DFT results

Crystal & Case & Method & Remark & Result \\
\hline
amorphous SiO$_{2}$ film surface with an areal OH density of 4.1/nm² & reaction C2F3O2* + H* → CF3COOH at a full inhibitor layer of CF3COOH (bound by CF3COOH + OH* → C2O2F3* + H2O; 3.4 per nm²), 1.45 nm² supercell & HSE06-D3(BJ)//r²SCAN+rVV10 & r2SCAN+rVV10 missed its lab check on layers' densities and losses; one patch of a glass that a learned potential made; the adsorbed product is no minimum; the slab has a lower form & reaction energy with products adsorbed 0.80 eV; by-product desorption energy 0.59 eV \\
InGaZnO$_{4}$ with an amorphous structure & In atom (neighbours O at 2.05, 2.08, 2.09, 2.11 and 2.30 Å; nearest metal Zn at 3.06 Å; 4.64 Å from the defect) at an O vacancy (charge +1; the missing O was bonded to 2 In, 1 Ga and 1 Zn; nearest metals In at 1.8 Å, In at 2.1 Å, Ga at 2.1 Å, Zn at 2.7 Å and In at 3.1 Å) & HSE06 on r²SCAN geometries & not checked against measurements; a learned potential made the glass; this method's Ga and In couplings were 30 to 70% too small in two measured radicals; the isotropic part lacks core polarization & Fermi contact term for ¹¹⁵In 151 MHz; principal value of A(¹¹⁵In) with the smallest magnitude 143 MHz; principal value of A(¹¹⁵In) with the second-largest magnitude 144 MHz; ¹¹⁵In hyperfine coupling tensor principal component (largest in magnitude) 165 MHz \\